A surface O atom (bonded to Si, and to Hf of the adsorbate; 0.2 Å below the adsorbate-free surface's top heavy atom) beside the adsorbed product of the step O-H* + HfCp2Cl2 → O-Hf(C5H5)2Cl* + HCl on (101) face of alpha-cristobalite SiO2 carrying 4.9 hydroxyls per square nanometre as single silanols (coverage 0.61 per nm²) was studied in r2SCAN+rVV10 (remark: the product may have lower forms), where its internuclear distance of the oxygen-silicon bond equals 1.60 Å and its d(O–Hf_ads) equals 1.96 Å.